DFT results

La-doped rutile TiO2 with 1 La replacing Ti and 1 interstitial Li per 16 formula units, lowest-energy config. found, stress = 0, SG P1, ideal rutile axes, a ≤ b | r²SCAN+rVV10 (remark: not checked against measurements; the rutile cell is partly reconstructed; the rutile cell can't hold a distortion that may lower it; undoped rutile TiO2 comes out much too soft; includes local shifts around the defects) | site-averaged Ti polar displacement δ_a: 0.025 Å | b component of the average Ti polar displacement: 0.024 Å | mean Ti polar displacement along the c axis: 0.006 Å | ionic dipole moment per unit volume from formal charges: 7.5 μC/cm2